DFT results

crystal  space group  case  functional  remark  DOS within ~0.4 eV of EF [states/eV per atom]
monoclinic GeSiC3  Cm  neutral Si_Ge center (4-fold site), 30-atom simulation cell  DFT (PBEsol)  -  0.135
La8As3PS4  R-3m  neutral As interstitial, 32-atom cell  DFT (r2SCAN)  doubtful: a label or description may not fit the structure that was computed  0.294